With r2SCAN meta-GGA, we obtain for cubic Ni₃PtSi₈ [Pm3̄m] a density of 5.982 g cm⁻³, an average nearest-neighbour interatomic distance of 2.359 Å, a cell parameter a of 5.489 Å, an average distance from Ni to its 8 nearest neighbors of 2.349 Å and an average distance from Pt to its 8 nearest neighbors of 2.465 Å.
With r²SCAN+D3(BJ), we obtain for monoclinic Pt₃S₃TeSe₂ [Cm] a density of 8.556 g cm⁻³, an average nearest-neighbour interatomic distance of 2.443 Å, a cell parameter a of 12.28 Å, a lattice parameter b of 3.684 Å, a lattice constant c of 8.423 Å and an interaxial angle β in the conventional cell of 100.0 degrees.
Calculations on CoNi11Zn4C2 [Fmmm] with GGA-PBEsol yield a density of 8.664 g cm⁻³, an average nearest-neighbour interatomic distance of 2.123 Å, a cell parameter a of 7.396 Å, a lattice parameter b of 7.408 Å, a lattice constant c of 13.85 Å and a ⟨dNN⟩ for Ni of 2.015 Å.
With GGA-PBEsol, we obtain for monoclinic SnBi₃AsS₇ [Cm] a density of 6.064 g cm⁻³, an average nearest-neighbour interatomic distance of 2.683 Å, a cell parameter a of 13.06 Å, a lattice parameter b of 3.883 Å, a lattice constant c of 11.57 Å and an interaxial angle β in the conventional cell of 102.8 degrees.
With GGA-PBEsol, we obtain for orthorhombic Fe₂Ni₃Pt₄ [Fmm2] a density of 15.37 g cm⁻³, an average nearest-neighbour interatomic distance of 2.525 Å, a cell parameter a of 3.742 Å, a lattice parameter b of 11.12 Å, a lattice constant c of 11.09 Å and an average distance from Fe to its 12 nearest neighbors of 2.589 Å.
Calculations on monoclinic ordered LaPt₄CuAl₁.₅Ga₀.₅ [Pm] with r2SCAN meta-GGA yield a density of 12.64 g cm⁻³, an average nearest-neighbour interatomic distance of 2.626 Å, a cell parameter a of 7.324 Å, a lattice parameter b of 4.246 Å, a lattice constant c of 9.262 Å and an interaxial angle β in the conventional cell of 105.0 degrees.
Calculations on CuAg3Au4O8 [Pm] with rev-vdW-DF2 yield a density of 9.363 g cm⁻³, an average nearest-neighbour interatomic distance of 2.006 Å, a cell parameter a of 6.086 Å, a lattice parameter b of 3.087 Å, a lattice constant c of 12.50 Å and an interaxial angle β in the conventional cell of 100.4 degrees.
With r2SCAN meta-GGA, we obtain for monoclinic Ca₂Zn₂AsPH₂ [Cm] a density of 3.835 g cm⁻³, an average nearest-neighbour interatomic distance of 2.056 Å, a cell parameter a of 20.57 Å, a lattice parameter b of 4.060 Å, a lattice constant c of 7.034 Å and an interaxial angle β in the conventional cell of 110.0 degrees.
Calculations on tetragonal SnPbSeTe [I4̄m2] with r2SCAN meta-GGA yield a density of 7.103 g cm⁻³, an average nearest-neighbour interatomic distance of 3.052 Å, a cell parameter a of 6.303 Å, a lattice constant c of 12.53 Å, an average distance from Pb to its 6 nearest neighbors of 3.147 Å and an average distance from Sn to its 6 nearest neighbors of 3.147 Å.
With r2SCAN meta-GGA, we obtain for Zr6N6Te2S [P-31m] a density of 6.309 g cm⁻³, an average nearest-neighbour interatomic distance of 2.324 Å, a cell parameter a of 6.371 Å, a lattice constant c of 6.878 Å, an average distance from Te to its 18 nearest neighbors of 3.346 Å and an average distance from S to its 18 nearest neighbors of 3.336 Å.
Calculations on CSi4 [Imm2] with r2SCAN meta-GGA yield a density of 2.655 g cm⁻³, an average nearest-neighbour interatomic distance of 2.051 Å, a cell parameter a of 3.500 Å, a lattice parameter b of 17.63 Å, a lattice constant c of 5.043 Å and an average distance from C to its 4 nearest neighbors of 1.972 Å.
With GGA-PBEsol, we obtain for monoclinic CrFe₃Co₈ [Cm] (remark: doubtful) a density of 9.139 g cm⁻³, an average nearest-neighbour interatomic distance of 2.438 Å, a cell parameter a of 4.935 Å, a lattice parameter b of 7.978 Å, a lattice constant c of 6.496 Å and an interaxial angle β in the conventional cell of 101.0 degrees.